[r2SCAN] rhombohedral ScLa₂ (R32, No. 155): volume = 32.8 Å³ per atom
[HSE06] tetragonal Cu₇Ag₃ (P4/mmm, No. 123), (110) slab, thickness t = 4.0 Å (remark: doubtful: it includes the strain energy of another functional's geometry): surface energy = 1.09 J/m²